Simulation summary

DFT-PBE gives the (0001) surface of Pt2Si3 (platinum silicide) (space group P6_3/mmc, No. 194) (slab thickness = 12.1 Å) a mean distance to the nearest neighbour of 2.448 Å, a distance between the film's outermost nuclei of 10.10 Å and a shortest distance between two atoms of 2.366 Å.

DFT-PBE gives full-Heusler AlFe2Nb (110) (space group Fm-3m, No. 225) (slab thickness = 4.2 Å) (remark: doubtful) a mean distance to the nearest neighbour of 2.405 Å, a distance between the film's outermost nuclei of 2.283 Å and a shortest distance between two atoms of 2.369 Å.

DFT-PBE gives ordered Sn0.5Ge0.5O2 (010) (space group P2_1/c, No. 14) (slab thickness = 9.4 Å) a mean distance to the nearest neighbour of 1.910 Å, a distance between the film's outermost nuclei of 9.107 Å and a shortest distance between two atoms of 1.825 Å.

DFT-PBE gives NbNO (110) (space group I4_1md, No. 109) (slab thickness = 8.4 Å) a mean distance to the nearest neighbour of 1.876 Å, a distance between the film's outermost nuclei of 7.263 Å and a shortest distance between two atoms of 1.840 Å.

DFT-PBE predicts that metallic rhodium (111) (slab thickness = 8.9 Å) has a mean distance to the nearest neighbour of 2.679 Å, a distance between the film's outermost nuclei of 6.532 Å and a shortest distance between two atoms of 2.674 Å.

DFT-PBEsol predicts that TiHf2C2O (110) (space group I4/mmm, No. 139) (slab thickness = 4.5 Å) has a mean distance to the nearest neighbour of 2.145 Å, a distance between the film's outermost nuclei of 2.308 Å and a shortest distance between two atoms of 2.062 Å.

DFT-PBEsol gives the (110) surface of MnFeNi (space group Pmmm) (8.0 Å film) (remark: doubtful) a mean distance to the nearest neighbour of 2.370 Å, a distance between the film's outermost nuclei of 5.996 Å and a shortest distance between two atoms of 2.300 Å.

DFT-r2SCAN predicts that cotunnite-type barium dibromide (001) (slab thickness = 14.8 Å) has a mean distance to the nearest neighbour of 3.242 Å, a distance between the film's outermost nuclei of 13.48 Å and a shortest distance between two atoms of 3.197 Å.

DFT (LDA) predicts that Cr2Nb2CN (110) (space group P4mm, No. 99) (slab thickness = 8.5 Å) (remark: doubtful) has a mean distance to the nearest neighbour of 2.003 Å, a distance between the film's outermost nuclei of 6.806 Å and a shortest distance between two atoms of 1.922 Å.

DFT-r2SCAN predicts that the (110) surface of TlPbI3 (space group Cmcm) (4.4 Å film) has a mean distance to the nearest neighbour of 3.170 Å, a distance between the film's outermost nuclei of 3.163 Å and a shortest distance between two atoms of 3.099 Å.

DFT-PBE gives chalcostibite-type copper antimony diselenide (010) (slab thickness = 6.1 Å) a mean distance to the nearest neighbour of 2.435 Å, a distance between the film's outermost nuclei of 4.242 Å and a shortest distance between two atoms of 2.350 Å.

DFT-r2SCAN gives the (100) surface of In5PAs4 (space group I-4m2) (6.4 Å film) a mean distance to the nearest neighbour of 2.608 Å, a distance between the film's outermost nuclei of 4.821 Å and a shortest distance between two atoms of 2.542 Å.

PBE+D3(BJ) gives a sheet of FeOCl-type titanium nitride iodide (1-layer) a mean distance to the nearest neighbour of 2.273 Å, a height between the outermost atoms of 5.776 Å, a lattice constant a of 3.503 Å and a lattice constant b of 3.944 Å.

DFT-PBE predicts that the (110) surface of TiMoFe2 intermetallic (space group P4/mmm, No. 123) (slab thickness = 4.2 Å) has a mean distance to the nearest neighbour of 2.403 Å, a distance between the film's outermost nuclei of 2.158 Å and a shortest distance between two atoms of 2.376 Å.

DFT-PBEsol predicts that ordered Hg0.5Zn0.5S (11-20) (space group P3m1, No. 156) (slab thickness = 7.9 Å) has a mean distance to the nearest neighbour of 2.331 Å, a distance between the film's outermost nuclei of 6.612 Å and a shortest distance between two atoms of 2.246 Å.

DFT-PBE gives ordered W0.5Mo0.5N (110) (space group I4mm, No. 107) (slab thickness = 4.0 Å) a mean distance to the nearest neighbour of 1.985 Å, a distance between the film's outermost nuclei of 2.152 Å and a shortest distance between two atoms of 1.978 Å.